Computed values

Within DFT (LDA), ordered CuHg2AlTe1.5Se2.5 [Pm] (remark: doubtful: it includes the strain energy of another functional's geometry) is found to have a mixing enthalpy with respect to Pmn21 CuHg2AlTe4 and Pmn21 CuHg2AlSe4 of 20.94 meV per atom.

The point defect W_Ta in Ba2AlTaO6 [Fm-3m] (1 in 4) was studied in DFT-r2SCAN (remark: doubtful: differences from other cells or methods may come from unequal k-meshes, smearings or other settings), where its maximum local spin moment equals 0.527 μB.

A neutral Sc-on-Br antisite in a sheet of ScOBr (24-atom cell) was studied in HSE12 (remark: doubtful), where its ionisation energy equals 2.97 eV.

HfTi4C2N3 [I4mm] was studied in DFT-PBEsol, where its E_form equals -1.52 eV atom⁻¹.